Relaxed structures from a DFT study of SiI4 adsorbed on Si/Ti-terminated Ti5Si3(0001)

They can include metastable forms and reference structures, such as a clean host or a free molecule. Learned potentials proposed many of the starting structures, and made any amorphous part.

A slab (I4Si37Ti54, net moment 1.3 μB), relaxed in rev-vdW-DF2 with the first 48 atoms held:
95
Lattice="12.894 0 0 -6.447 11.1665 0 0 0 27.5" pbc="T T F"
Si 6.447 0.807 6
Si 2.525 1.458 6
Si 10.369 1.458 6
Ti 0 1.858 6
Ti 4.838 2.793 6
Ti 8.056 2.793 6
Si 0 4.529 6
Si 3.922 5.18 6
Si 8.972 5.18 6
Ti 6.447 5.58 6
Ti -1.609 6.515 6
Ti 1.609 6.515 6
Si 6.447 8.251 6
Si -2.525 8.902 6
Si 2.525 8.902 6
Ti 0 9.303 6
Ti -4.838 10.237 6
Ti 4.838 10.237 6
Ti 4.298 0 7.276
Ti 8.596 0 7.276
Ti -2.149 3.722 7.276
Ti 2.149 3.722 7.276
Ti -4.298 7.444 7.276
Ti 4.298 7.444 7.276
Ti 1.609 0.929 8.552
Ti 11.285 0.929 8.552
Ti 6.447 1.864 8.552
Si 3.922 2.264 8.552
Si 8.972 2.264 8.552
Si 0 2.915 8.552
Ti 4.838 4.651 8.552
Ti 8.056 4.651 8.552
Ti 0 5.586 8.552
Si -2.525 5.987 8.552
Si 2.525 5.987 8.552
Si 6.447 6.637 8.552
Ti -1.609 8.373 8.552
Ti 1.609 8.373 8.552
Ti 6.447 9.308 8.552
Si -3.922 9.709 8.552
Si 3.922 9.709 8.552
Si 0 10.36 8.552
Ti 4.298 0 9.829
Ti 8.596 0 9.829
Ti -2.149 3.722 9.829
Ti 2.149 3.722 9.829
Ti -4.298 7.444 9.829
Ti 4.298 7.444 9.829
Si 6.447 0.774 11.133
Si 2.567 1.482 11.114
Si 10.327 1.482 11.113
Ti 0 1.828 11.091
Ti 4.867 2.811 11.054
Ti 8.026 2.81 11.054
Si 0 4.503 11.074
Si 3.893 5.197 11.133
Si 9 5.196 11.133
Ti 6.447 5.545 11.054
Ti -1.576 6.535 11.067
Ti 1.575 6.535 11.066
Si 6.447 8.203 11.114
Si -2.548 8.916 11.074
Si 2.548 8.915 11.074
Ti 0 9.264 11.067
Ti -4.864 10.252 11.09
Ti 4.864 10.252 11.091
Ti -2.115 3.738 12.529
Ti 2.115 3.737 12.53
Ti -4.268 7.465 12.529
Ti 4.268 7.466 12.53
Ti -2.152 11.13 12.529
Ti 2.152 11.13 12.53
Ti 1.623 0.936 13.482
Ti 11.27 0.938 13.483
Ti 0 5.572 13.459
Ti -1.618 8.379 13.457
Ti 1.62 8.38 13.459
Ti 6.448 9.293 13.482
Ti 6.447 1.817 13.595
Si 3.922 2.265 13.569
Si 8.971 2.265 13.569
Ti 4.797 4.674 13.593
Ti 8.098 4.675 13.595
Si 6.447 6.636 13.57
Si 0 2.87 13.709
Si -2.479 6.013 13.664
Si 2.479 6.013 13.663
Si -3.96 9.731 13.708
Si 3.962 9.731 13.708
Si 0 10.307 13.665
I 6.447 1.329 16.346
I 4.378 4.918 16.348
I 8.516 4.919 16.35
Si 6.448 3.722 17.523
I 6.456 3.745 20.05

A slab (I4Si37Ti54, net moment 0.2 μB), relaxed in rev-vdW-DF2 with the first 48 atoms held:
95
Lattice="12.894 0 0 -6.447 11.1665 0 0 0 27.5" pbc="T T F"
Si 6.447 0.807 6
Si 2.525 1.458 6
Si 10.369 1.458 6
Ti 0 1.858 6
Ti 4.838 2.793 6
Ti 8.056 2.793 6
Si 0 4.529 6
Si 3.922 5.18 6
Si 8.972 5.18 6
Ti 6.447 5.58 6
Ti -1.609 6.515 6
Ti 1.609 6.515 6
Si 6.447 8.251 6
Si -2.525 8.902 6
Si 2.525 8.902 6
Ti 0 9.303 6
Ti -4.838 10.237 6
Ti 4.838 10.237 6
Ti 4.298 0 7.276
Ti 8.596 0 7.276
Ti -2.149 3.722 7.276
Ti 2.149 3.722 7.276
Ti -4.298 7.444 7.276
Ti 4.298 7.444 7.276
Ti 1.609 0.929 8.552
Ti 11.285 0.929 8.552
Ti 6.447 1.864 8.552
Si 3.922 2.264 8.552
Si 8.972 2.264 8.552
Si 0 2.915 8.552
Ti 4.838 4.651 8.552
Ti 8.056 4.651 8.552
Ti 0 5.586 8.552
Si -2.525 5.987 8.552
Si 2.525 5.987 8.552
Si 6.447 6.637 8.552
Ti -1.609 8.373 8.552
Ti 1.609 8.373 8.552
Ti 6.447 9.308 8.552
Si -3.922 9.709 8.552
Si 3.922 9.709 8.552
Si 0 10.36 8.552
Ti 4.298 0 9.829
Ti 8.596 0 9.829
Ti -2.149 3.722 9.829
Ti 2.149 3.722 9.829
Ti -4.298 7.444 9.829
Ti 4.298 7.444 9.829
Ti 1.568 6.523 11.045
Ti -0.014 9.263 11.045
Si 6.449 0.754 11.12
Si 2.548 1.471 11.072
Si 10.342 1.468 11.13
Ti 0.001 1.821 11.056
Ti 4.864 2.808 11.089
Ti 8.021 2.808 11.057
Si -0.003 4.485 11.128
Si 3.877 5.208 11.12
Si 9.004 5.198 11.101
Ti 6.442 5.542 11.059
Ti -1.581 6.532 11.058
Si 6.442 8.224 11.129
Si -2.566 8.923 11.129
Si 2.536 8.909 11.089
Ti -4.871 10.258 11.053
Ti 4.866 10.254 11.1
Ti 4.263 0.033 12.533
Ti 2.158 3.675 12.533
Ti 10.729 3.706 12.522
Ti 8.573 7.437 12.522
Ti 4.298 7.505 12.534
Ti 2.202 11.135 12.535
Ti 1.561 0.901 13.435
Ti 6.431 1.856 13.477
Ti 4.823 4.642 13.478
Ti 8.042 4.644 13.463
Ti -0.006 5.57 13.524
Si 2.545 5.969 13.545
Ti -1.626 8.377 13.522
Ti 1.589 8.361 13.495
Si -0.005 10.386 13.544
Ti 11.241 0.992 13.621
Si 8.907 2.28 13.633
Si -0.003 2.922 13.619
Si -2.549 5.973 13.575
Si 6.427 6.575 13.634
Ti 6.48 9.24 13.619
Si -3.917 9.703 13.615
Si 3.948 2.28 13.72
Si 3.914 9.704 13.83
I 0.001 7.447 15.675
Si 4.124 9.82 16.265
I 11.113 1.232 16.443
I 6.621 8.994 16.439
I 2.862 9.085 18.376
